## MnBi (P63/mmc), (10-10) surface, 11.2 Å film
DFT (PBE) results
surface energy: 0.65 J/m^2

## WS2 (P63/mmc), sheet, 3 layers
MS2 results
conduction-band effective mass: 0.57 m0